α-cristobalite SiO2, under 7.5 GPa pressure by LDA → electron band mass 0.47 m_e [experiment: SiO2 (amorphous): electron mass = 0.5 m_e (film, tunnelling effective mass, thermally grown thin oxide, Fowler-Nordheim tunnelling)]